DFT-PBEsol predicts that AlCoPtNi (Pmmm) (-1% uniaxial deformation along [001]) has an electronic density of states near the Fermi level (within about 0.2 eV) of 1.024 states/eV per atom, a Fermi-surface average of vF of 2.383 10⁵ m/s, a spin polarisation in the vicinity of the Fermi level of -57.09 %, a largest atomic spin magnetic moment of 1.211 μ_B, a strain energy Es of 0.471 meV per atom and a tension-positive uniaxial stress of -1.254 GPa.
revTPSS predicts that TaWRu₃Co₃ (P4mm) (under biaxial strain of +1.5% in the (001) plane, other dimensions fixed) has an electronic density of states near the Fermi level (within about 0.2 eV) of 0.865 states/eV per atom, a strain energy Es of 11.42 meV per atom and an average in-plane normal stress (+ tensile, − compressive) of 9.380 GPa.
DFT-PBEsol predicts that CdSiAs₂ (P3m1) (under 2 GPa pressure) has an electronic density of states near the Fermi level (within about 0.2 eV) of 0.354 states/eV per atom and a Fermi-surface average of vF of 4.337 10⁵ m/s.
In experiments on unstrained CoFe (CuZn type, Pm-3m), the ordered moment is 3 μB (for Fe, ordered state). DFT-PBEsol predicts that CoFe (Cmmm) (-0.5% uniaxial deformation along [001]) (remark: doubtful) has an electronic density of states near the Fermi level (within about 0.2 eV) of 0.907 states/eV per atom, a Fermi-surface average of vF of 3.461 10⁵ m/s, a largest atomic spin magnetic moment of 2.521 μ_B and a strain energy Es of 0.256 meV per atom.
DFT-PBEsol predicts that Sr₂TiRuO₆ (P4/mmm) (biaxial ε∥ = +2.4%, (100) plane) has an electronic density of states near the Fermi level (within about 0.2 eV) of 0.355 states/eV per atom, a spin polarisation in the vicinity of the Fermi level of 5.35 % and a largest atomic spin magnetic moment of 0.164 μ_B.
PBE+SOC gives Ce₃Ga (Pm-3m) (under 2 GPa pressure) an electronic density of states near the Fermi level (within about 0.2 eV) of 2.738 states/eV per atom and a Fermi-surface average of vF of 1.476 10⁵ m/s.
rev-vdW-DF2 gives SnGeSc₂Te₅ (R3m) an electronic density of states near the Fermi level (within about 0.2 eV) of 0.222 states/eV per atom.
rVV10 gives MnFe2Co (Cmmm) (+1.5% biaxial strain in the (100) plane) an electronic density of states near the Fermi level (within about 0.2 eV) of 1.317 states/eV per atom, a Fermi-surface average of vF of 2.540 10⁵ m/s, a spin polarisation in the vicinity of the Fermi level of 2.97 % and a largest atomic spin magnetic moment of 2.210 μ_B.
DFT-PBEsol gives ZrCd₃ (Pm-3m) an electronic density of states near the Fermi level (within about 0.2 eV) of 0.788 states/eV per atom, a Fermi-surface average of vF of 3.931 10⁵ m/s, a Hill-averaged shear modulus GH of 36.49 GPa, an E_VRH of 96.57 GPa, a c11 of 114.9 GPa and a c12 of 79.33 GPa.
DFT (LDA) predicts that Zn₄Bi₂S (P4/mmm) has an electronic density of states near the Fermi level (within about 0.2 eV) of 0.273 states/eV per atom.
DFT-PBE predicts that Fe3Ni5 (Pmm2) has an electronic density of states near the Fermi level (within about 0.2 eV) of 0.989 states/eV per atom, a spin polarisation in the vicinity of the Fermi level of -64.40 % and a largest atomic spin magnetic moment of 2.670 μ_B.
DFT-PBEsol predicts that osbornite (TiN) (biaxial ε∥ = +2%, (110) plane) has an electronic density of states near the Fermi level (within about 0.2 eV) of 0.420 states/eV per atom, a Fermi-surface average of vF of 7.028 10⁵ m/s, a strain energy Es of 13.07 meV per atom and an average in-plane normal stress (+ tensile, − compressive) of 11.55 GPa.
RPBE predicts that IrPtSi2 (P21/m) (-1.5% biaxial strain in the (100) plane) has an electronic density of states near the Fermi level (within about 0.2 eV) of 0.154 states/eV per atom.
DFT (LDA) gives TiS₂ (P-3m1) an electronic density of states near the Fermi level (within about 0.2 eV) of 0.208 states/eV per atom, a Fermi-surface average of vF of 3.584 10⁵ m/s, a Hill-averaged shear modulus GH of 38.95 GPa, an E_VRH of 93.25 GPa, a c11 of 158.5 GPa and a c12 of 31.67 GPa.
rev-vdW-DF2 predicts that MoTaSe₄ (P-6m2) has an electronic density of states near the Fermi level (within about 0.2 eV) of 0.437 states/eV per atom.
DFT-PBE gives LiPt (P-6m2) an electronic density of states near the Fermi level (within about 0.2 eV) of 0.312 states/eV per atom, a Fermi-surface average of vF of 8.554 10⁵ m/s, an unscreened plasma energy averaged over polarisation directions of 6.749 eV, an intraband plasma energy for polarisation parallel to the basal plane of 7.916 eV, a c-axis unscreened plasma energy of 3.363 eV and a product of resistivity and electron mean free path, averaged over directions of 9.810 10⁻¹⁶ Ω m².